Simulation summary

compound; space group; case; theory; remark; result
α-Bi₂SeO₅; -; Xeᵢ⁰ defect, 32-atom cell, μi = μi(pure element); rev-vdW-DF2; -; defect formation energy 3.43 eV
(010)-oriented Y₂Ni₂Ga surface; Immm; thickness t = 7.9 Å; r²SCAN; -; work function 3.77 eV
Sr₄Au₂N; I4/mmm; -; HSE06; doubtful: it includes the strain energy of another functional's geometry; energy of formation -0.56 eV per atom
Sc3VO6; R-3; Zr substituting for Sc, 16.7% Zr; HSE06; doubtful; calculated widest gap near the Fermi level 1.626 eV
L12 NbRh₃; -; Pd_Rh defect, 4.17% Pd doping; revTPSS; -; density of states within about 0.4 eV of the Fermi level 0.642 states/eV per atom
AsP; -; Ge_As defect in a sheet, 25% Ge doping; LDA; doubtful; "net spin moment of the cell 0.440 μB; largest spin moment on one atom 0.060 μB"
Cd₂Ir₂Al₃Sn; Cm; -; PET-MAD-S 1.6 (machine-learned potential); -; bulk modulus 98 GPa
BaYNO; Pca2₁; -; r²SCAN; -; volume 21.0 Å³ per atom
ScPdGa₄; P2₁/m; Hg_Ga defect (10-fold site), substitution level 1/16; OFR2; doubtful: it includes the strain energy of another functional's geometry; substitution energy 0.46 eV
Ti₂AgAl₃; P3m1; -; HSE12s; -; density of states within about 0.4 eV of the Fermi level 0.479 states/eV per atom
Y₅PdCu₄; P4/mmm; V_Pd⁰ defect, 40-site supercell; HSE06; -; density of states within about 0.4 eV of the Fermi level 0.564 states/eV per atom
(110)-oriented Y₂CoAg surface; P4/mmm; thickness t = 9.5 Å; PBEsol; -; surface energy 1.09 J/m²
EuBi₂O₄Cl; P4/mmm; Br_Cl defect, substitution level 1/4; PET-OMat-S (machine-learned potential); -; substitution energy 0.41 eV
Sc6Zr2Ag; P-62m; (10-10) surface, 14.6 Å film; r²SCAN; -; work function 3.61 eV
KNaLaNbO₅; P4/nmm; Mo_Nb defect, substitution level 1/4; r²SCAN; -; net spin moment of the cell 1 μB
ordered Zn₀.₅Cd₀.₅SnO₃; R3; -; r²SCAN; doubtful: it includes the strain energy of another functional's geometry; energy of formation -1.67 eV per atom